r2SCAN+U run on cubic Cu3Co3Te2O12 (I2_13) finished: volume = 11 Å³/atom
GGA-PBEsol run on orthorhombic SrAlO(BO3) (Ccc2) finished: volume = 14 Å³/atom